## Cd5SSeTe3 (R3m, #160)
r2SCAN meta-GGA results
mean atomic volume: 31.9 Å³/atom